Rh in Fm-3m, Ti-H pair (Ti on Rh's site and interstitial H), 108-site supercell by RPBE on rescaled r2SCAN geometries (remark: not checked against measurements; only an order of magnitude, with no vibrational entropy) => equilibrium log₁₀[c_pair/(c1 c2)] in dilute solution at 100 °C (c1 and c2 for unpaired atoms, all concentrations per host atom) 1.9, equilibrium log₁₀[c_pair/(c1 c2)] in dilute solution at 400 °C (c1 and c2 for unpaired atoms, all concentrations per host atom) 1.8